| Formula | Space group | Method | net spin moment [μB per atom] |
|---|---|---|---|
| tetragonal arsenic(V) chloride | P4/nmm, #129 | r²SCAN+rVV10 | 0.00 |